LDA predicts that L10 CuNi [P4/mmm, No. 123] (remark: doubtful) has a DOS within ~0.2 eV of E_F of 1.223 states/eV per atom.

PBE predicts that a (11-20)-oriented intermetallic AuPdSn2 surface [P-3m1, No. 164] (thickness t = 8.5 Å) has a DOS within ~0.2 eV of E_F of 0.641 states/eV per atom.

PBE+D3(BJ) gives a sheet of WMoTe4 [Pmn21] (2 layers) a DOS within ~0.2 eV of E_F of 0.240 states/eV per atom.

PBE+D3(BJ) predicts that intermetallic LaCu2Sn2 [P4/nmm, No. 129] (remark: doubtful) has a DOS within ~0.2 eV of E_F of 0.318 states/eV per atom.

r2SCAN+rVV10 predicts that PdTiMoSe6 [Cm] has a DOS within ~0.2 eV of E_F of 0.240 states/eV per atom.

LDA predicts that Re3N (rhenium nitride) [P-6m2, No. 187] has a DOS within ~0.2 eV of E_F of 0.442 states/eV per atom and a Fermi velocity averaged over the Fermi surface of 6.049 10⁵ m/s.

optB88-vdW gives CGeSi2 [P3m1, No. 156] a DOS within ~0.2 eV of E_F of 0.137 states/eV per atom.

PBEsol predicts that LiNiOS [P3m1, No. 156] has a DOS within ~0.2 eV of E_F of 0.525 states/eV per atom and a Fermi velocity averaged over the Fermi surface of 3.100 10⁵ m/s.

PBE gives the (001) surface of RuO2 [P42/mnm] (15.5 Å film) a DOS within ~0.2 eV of E_F of 0.477 states/eV per atom.

PBEsol gives intermetallic AgCuAl [C2/m, No. 12] a DOS within ~0.2 eV of E_F of 0.272 states/eV per atom.

LDA gives a free-standing 2D crystal of CuFeCl4 (copper iron chloride) [C2/m, No. 12] (2 monolayers) a DOS within ~0.2 eV of E_F of 0.611 states/eV per atom, a spin polarization around the Fermi energy of -85.89 % and a largest atomic spin magnetic moment of 3.571 μ_B.

PBE+D3(BJ) predicts that a free-standing 2D crystal of HfZrTiSe6 (hafnium zirconium titanium selenide) [Cm, No. 8] (1-layer-thick film) (remark: doubtful) has a DOS within ~0.2 eV of E_F of 0.137 states/eV per atom.

PBE predicts that the (100) surface plane of CaAgNiP2 (calcium silver nickel phosphide) [I-4m2, No. 119] (thickness t = 6.1 Å) has a DOS within ~0.2 eV of E_F of 0.403 states/eV per atom.

PBE predicts that a (001)-oriented InSe4Ta4Te4 surface [F-43m, No. 216] (thickness t = 5.6 Å) has a DOS within ~0.2 eV of E_F of 0.682 states/eV per atom.

PBEsol predicts that a (010)-oriented C2GeSi2Sn surface [Cm, No. 8] (thickness t = 5.2 Å) has a DOS within ~0.2 eV of E_F of 0.414 states/eV per atom.

PBE gives a (010) film of ZrTiSi2 (about 14 Å thick (on the ordered crystal's own axes)) a DOS within ~0.2 eV of E_F of 0.566 states/eV per atom.